Calculated properties

Compound, Case, Theory, Density of states within about 0.4 eV of the Fermi energy [states/eV per atom], Maximum local spin moment [μ_B]
hexagonal Ni₃In, "Nb substitutional on In, 1 in 6", GGA-PBEsol, 1.143, 0.000